Simulation summary

CdCON₂H₄Cl₂ (space group P-1, No. 2), Cd-site In by r2SCAN+rVV10 with HSE06 band edges (remark: further charges may be stable) → emission linewidth at 300 K for hole capture by the -1 charge state 0.67 eV
BaGeO₆Te (space group P312, No. 149), Te vacancy by r2SCAN with HSE06 band edges → charge-state transition level (+3/+2) referenced to the VBM 0.92 eV, charge-state transition level (+3/+2) under the CBM 4.11 eV, charge-state transition level (+2/+1) referenced to the VBM 2.13 eV, charge-state transition level (+2/+1) under the CBM 2.89 eV, charge-state transition level (+1/0) referenced to the VBM 2.37 eV, charge-state transition level (+1/0) under the CBM 2.66 eV
Pd3B (space group Pnma), neutral B vacancy, B-rich by r2SCAN → ΔE_f without atomic relaxation 1.09 eV, ΔM_net 0.0 μB
Bi2Te2O5(TeO3)2 (space group P21/c), O vacancy, site 4e at 0.06 0.65 0.34 by r2SCAN with HSE06 band edges → ZPL energy for hole capture by the -2 charge state 2.08 eV, d_FC (hole capture, initial charge state -2) 1.04 eV, ⟨ħω⟩ (h⁺ capture, initial q = -2) 37 meV, classical barrier height E_b for nonradiative h⁺ capture at q = -2 0.26 eV, emission peak energy for radiative hole capture in charge state -2 1.03 eV, emission linewidth at 300 K for hole capture by the -2 charge state 0.59 eV
MnOSe (space group Pnma, No. 62) by r2SCAN+rVV10 → layer thickness between outermost atomic planes 2.93 Å, lattice strain on going from bulk to free-standing monolayer -0.2 %, interlayer spacing in the crystal 5.39 Å, shortest distance between atoms in adjacent layers 3.40 Å
NaSe₂Sm (space group R-3m, No. 166), Sm vacancy, at the chemical potential limit most favorable to the defect by r2SCAN+rVV10 with HSE06 band edges (remark: further charges may be stable) → ΔE_f(q = +3) with the Fermi energy at the VBM 1.21 eV, ΔE_f(q = +2) with the Fermi energy at the VBM 1.54 eV, ΔE_f(q = +1) with the Fermi energy at the VBM 1.84 eV, ΔE_f(q = 0) with the Fermi energy at the VBM 3.05 eV, ΔE_f(q = -1) with the Fermi energy at the VBM 3.69 eV, ΔE_f(q = -2) with the Fermi energy at the VBM 4.44 eV
CrGeO₆W (space group P4₂nm, No. 102), (100) surface, terminated by 3 O over CrGeW, from the bulk band edges by r2SCAN+U → E_vac − E_CBM 4.8 eV
baddeleyite (zirconium dioxide), Zr-site Ca by HSE06 (remark: the host may rearrange around Ca_Zr(0)) → charge-state transition level (0/−2) referenced to the VBM 1.26 eV, charge-state transition level (0/−2) under the CBM 3.95 eV